Simulation summary

Formula  Space group  Case  Functional  Calculated smallest direct gap [eV]
HgCd4S3Se2  Imm2  at the lattice parameters of HgZn4S3Se2  MS-PBEl  1.121